Calculated properties

DFT-r2SCAN predicts that Cl_i diffusion in cubic boron arsenide [F-43m] (path: the lowest for long-range travel, charge -1) (remark: not checked against measurements) has a ΔP_min, lowest principal value of the transition-state elastic dipole tensor less the orientational average of the ground-state one (P > 0 for expansion) of -13.0 eV, a middle eigenvalue of ΔP = P_saddle − ⟨P_ground state⟩, with ⟨ ⟩ the average over orientations (positive for lattice expansion) of 4.6 eV and a largest principal value of the saddle-point elastic dipole tensor relative to the orientationally averaged ground-state dipole tensor (positive for lattice expansion) of 5.4 eV.

DFT-r2SCAN gives N_i diffusion in θ-alumina [C2/m] (path: the lowest for long-range travel along one line, charge -1) (remark: not checked against measurements) a ΔP_min, lowest principal value of the transition-state elastic dipole tensor less the orientational average of the ground-state one (P > 0 for expansion) of -6.5 eV, a middle eigenvalue of ΔP = P_saddle − ⟨P_ground state⟩, with ⟨ ⟩ the average over orientations (positive for lattice expansion) of -2.3 eV and a largest principal value of the saddle-point elastic dipole tensor relative to the orientationally averaged ground-state dipole tensor (positive for lattice expansion) of 4.9 eV.

DFT-HSE06 gives Al-vacancy-assisted migration of Al-site Ti in zinc-blende aluminum arsenide (path: the lowest for long-range travel, charge -2) (remark: not checked against measurements) a ΔP_min, lowest principal value of the transition-state elastic dipole tensor less the orientational average of the ground-state one (P > 0 for expansion) of -6.0 eV, a middle eigenvalue of ΔP = P_saddle − ⟨P_ground state⟩, with ⟨ ⟩ the average over orientations (positive for lattice expansion) of -2.6 eV and a largest principal value of the saddle-point elastic dipole tensor relative to the orientationally averaged ground-state dipole tensor (positive for lattice expansion) of 3.0 eV.

DFT-HSE06 predicts that N-vacancy-assisted migration of N-site O in zinc-blende boron nitride (path: the lowest for long-range travel, charge +2) (remark: the pair may not be bound; a rival form or path lies close; not checked against measurements) has a ΔP_min, lowest principal value of the transition-state elastic dipole tensor less the orientational average of the ground-state one (P > 0 for expansion) of -11.4 eV, a middle eigenvalue of ΔP = P_saddle − ⟨P_ground state⟩, with ⟨ ⟩ the average over orientations (positive for lattice expansion) of 17.8 eV and a largest principal value of the saddle-point elastic dipole tensor relative to the orientationally averaged ground-state dipole tensor (positive for lattice expansion) of 33.5 eV.

DFT-r2SCAN gives He_i diffusion in cubic magnesium oxide [Fm-3m] (path: the lowest for long-range travel, charge 0) (remark: not checked against measurements) a ΔP_min, lowest principal value of the transition-state elastic dipole tensor less the orientational average of the ground-state one (P > 0 for expansion) of -5.9 eV, a middle eigenvalue of ΔP = P_saddle − ⟨P_ground state⟩, with ⟨ ⟩ the average over orientations (positive for lattice expansion) of 4.1 eV and a largest principal value of the saddle-point elastic dipole tensor relative to the orientationally averaged ground-state dipole tensor (positive for lattice expansion) of 11.9 eV.

DFT-PBEsol gives Al migration by the vacancy mechanism in cubic Sc2O3 [Ia-3] (path: the lowest for long-range travel, on Sc's site, paired with a vacancy of Sc, charge -3) (remark: a rival form or path lies close; the pair may not be bound; not checked against measurements) a ΔP_min, lowest principal value of the transition-state elastic dipole tensor less the orientational average of the ground-state one (P > 0 for expansion) of -8.0 eV, a middle eigenvalue of ΔP = P_saddle − ⟨P_ground state⟩, with ⟨ ⟩ the average over orientations (positive for lattice expansion) of 0.8 eV and a largest principal value of the saddle-point elastic dipole tensor relative to the orientationally averaged ground-state dipole tensor (positive for lattice expansion) of 8.9 eV.

DFT-r2SCAN gives Be migration by the interstitial mechanism in rhombohedral LaAlO3 [R-3c] (path: the lowest for long-range travel, charge +2) (remark: rough, as the host's stress is far from linear; a rival form or path lies close; not checked against measurements) a ΔP_min, lowest principal value of the transition-state elastic dipole tensor less the orientational average of the ground-state one (P > 0 for expansion) of -11.9 eV, a middle eigenvalue of ΔP = P_saddle − ⟨P_ground state⟩, with ⟨ ⟩ the average over orientations (positive for lattice expansion) of -0.9 eV and a largest principal value of the saddle-point elastic dipole tensor relative to the orientationally averaged ground-state dipole tensor (positive for lattice expansion) of 20.4 eV.

DFT-r2SCAN predicts that O-vacancy-assisted migration of O-site Cl in alpha-quartz germanium dioxide [P3121] (path: the lowest for long-range travel along one line, charge +3) (remark: the pair may not be bound; a rival form or path lies close; depends on the cell's size; not checked against measurements) has a ΔP_min, lowest principal value of the transition-state elastic dipole tensor less the orientational average of the ground-state one (P > 0 for expansion) of -21.7 eV, a middle eigenvalue of ΔP = P_saddle − ⟨P_ground state⟩, with ⟨ ⟩ the average over orientations (positive for lattice expansion) of 0.3 eV and a largest principal value of the saddle-point elastic dipole tensor relative to the orientationally averaged ground-state dipole tensor (positive for lattice expansion) of 5.1 eV.

DFT-r2SCAN gives O-vacancy-assisted migration of O-site N in cubic yttrium oxide (path: the lowest for long-range travel, charge -1) (remark: a rival form or path lies close; not checked against measurements) a ΔP_min, lowest principal value of the transition-state elastic dipole tensor less the orientational average of the ground-state one (P > 0 for expansion) of -2.7 eV, a middle eigenvalue of ΔP = P_saddle − ⟨P_ground state⟩, with ⟨ ⟩ the average over orientations (positive for lattice expansion) of 1.3 eV and a largest principal value of the saddle-point elastic dipole tensor relative to the orientationally averaged ground-state dipole tensor (positive for lattice expansion) of 5.2 eV.

RPBE predicts that W-vacancy-assisted migration of W-site Zr in bcc tungsten (path: the lowest for long-range travel) (remark: the same calculation in PBEsol missed its lab check) has a ΔP_min, lowest principal value of the transition-state elastic dipole tensor less the orientational average of the ground-state one (P > 0 for expansion) of -4.1 eV, a middle eigenvalue of ΔP = P_saddle − ⟨P_ground state⟩, with ⟨ ⟩ the average over orientations (positive for lattice expansion) of 3.1 eV and a largest principal value of the saddle-point elastic dipole tensor relative to the orientationally averaged ground-state dipole tensor (positive for lattice expansion) of 5.1 eV.

DFT-HSE06 gives Zn_i diffusion in zircon-type hafnium silicate (path: the lowest for long-range travel along one line, charge 0) (remark: not checked against measurements) a ΔP_min, lowest principal value of the transition-state elastic dipole tensor less the orientational average of the ground-state one (P > 0 for expansion) of -15.0 eV, a middle eigenvalue of ΔP = P_saddle − ⟨P_ground state⟩, with ⟨ ⟩ the average over orientations (positive for lattice expansion) of 1.7 eV and a largest principal value of the saddle-point elastic dipole tensor relative to the orientationally averaged ground-state dipole tensor (positive for lattice expansion) of 2.6 eV.